Calculated properties

crystal, space group, theory, lattice thermal conductivity along a at 300 K by the Boltzmann equation in r2SCAN [W/(m K)], lattice thermal conductivity along b at 300 K by the Boltzmann equation in r2SCAN [W/(m K)], lattice thermal conductivity along c at 300 K by the Boltzmann equation in r2SCAN [W/(m K)], free path beyond which half of the heat is carried at 300 K by the Boltzmann equation in r2SCAN [nm], mean lattice thermal conductivity with one isotope of each element at 300 K by the Boltzmann equation in r2SCAN [W/(m K)], share of the heat-carrying phonons' scattering that is by four-phonon collisions at 300 K by the Boltzmann equation in r2SCAN [%]
lead metaniobate, C2/c, r2SCAN, 2.60, 3.10, 3.43, 18.6, 3.05, 7.9